Compound  lab value  Theory  Remark  ΔE_v (film relative to the substrate) [eV]  ΔE_c (film relative to the substrate) [eV]
CeO₂(110) deposited on ZnSe(110)  -  r2SCAN+rVV10 with HSE06 band edges  -  -2.14  -1.01
AgIn₅Se₈(001) deposited on PtGeSe(010)  -  r2SCAN+rVV10 with HSE06 band edges  -  -0.594  -0.310
FeP₂(101) deposited on RuP₂(101)  -  r2SCAN+rVV10 with HSE06 band edges  -  -0.452  0.116
Pnma YAlO3(001) on Fd-3m Si(110)  -  r2SCAN+rVV10 with HSE06 band edges  -  -4.52  1.72
InTaO₄(010) deposited on Ba₂ZnSb₂(010)  -  r2SCAN+rVV10 with HSE06 band edges  -  -3.52  1.22
NaF(100) deposited on cubic GaN(110), fit 2  -  r2SCAN+rVV10 with HSE06 band edges  -  -3.47  2.36
CuScS₂(11-20) deposited on Ag₂SiS₃(10-1)  -  r2SCAN+rVV10 with HSE06 band edges  -  0.520  -0.139
hexagonal CdSe(0001)A deposited on TiS₂(0001)  -  r2SCAN+rVV10 with HSE06 band edges  -  -0.734  0.109
Bi₂TeO₆(010) deposited on cubic ZnS(100)  -  r2SCAN+rVV10 with HSE06 band edges  -  -1.71  -2.15
Te₂O₅(001) deposited on Ca₂Ga₂O₅(010)  -  r2SCAN+rVV10 with HSE06 band edges  -  -1.17  -1.84
tetragonal ZrO₂(100) deposited on hexagonal GaN(11-20)  the interface of GaN with ZrO2: valence band offset = 1 eV (GaN's edge is the higher, film, ZrO2 by atomic layer deposition, XPS), conduction band offset = 1.2 eV (ZrO2's edge is the higher, film, ZrO2 by atomic layer deposition, XPS)  r2SCAN+rVV10 with HSE06 band edges  -  -1.99  0.504
rhombohedral LaAlO₃(0001) deposited on AlGaN₂(010) [wurtzite (10-10)]  -  r2SCAN+rVV10 with HSE06 band edges  -  -1.44  -0.582
Nd₂O₃(01-11) deposited on WSe₂(0001), fit 2  -  r2SCAN+rVV10 with HSE06 band edges  4f levels left out  -1.38  2.47
P63mc InN(11-20) on Fm-3m CrN(100)  -  r2SCAN+rVV10 with HSE06 band edges  -  -0.478  -1.41
Fm-3m BaF2(110) on R-3m RbPrSe2(10-14), fit 2  -  r2SCAN+rVV10 with HSE06 band edges  4f levels left out  -4.98  1.34
CaTiO₃(010) deposited on Bi₂GeO₅(100)  -  r2SCAN+rVV10 with HSE06 band edges  -  0.271  0.666
NdSF(001) deposited on Si(100), fit 2  -  r2SCAN+rVV10 with HSE06 band edges  4f levels left out  -1.71  -0.775
P42/nmc HfO2(001) on R-3m NaYS2(10-14)  -  r2SCAN+rVV10 with HSE06 band edges  -  -2.66  0.468
Sr₃Sn₂O₇(100) deposited on Ba₂ZrO₄(001)  -  r2SCAN+rVV10 with HSE06 band edges  -  -0.365  -0.845
La₂GeI₂(0001) deposited on Ge(111)  -  r2SCAN+rVV10 with HSE06 band edges  -  -0.699  -0.734
rhombohedral Al₂O₃(0001) deposited on AlAs(111)A  -  r2SCAN+rVV10 with HSE06 band edges  -  -3.50  2.72
LiZnP(110) deposited on WSe₂(0001)  -  r2SCAN+rVV10 with HSE06 band edges  -  0.634  1.07
tetragonal BaTiO₃(100) deposited on NaTmS₂(10-14)  -  r2SCAN+rVV10 with HSE06 band edges  4f levels left out  -1.80  -1.68
SrTiO₃(100) deposited on BaSrTi₂O₆(110) [perovskite (100)]  -  r2SCAN+rVV10 with HSE06 band edges  -  -0.0240  0.00625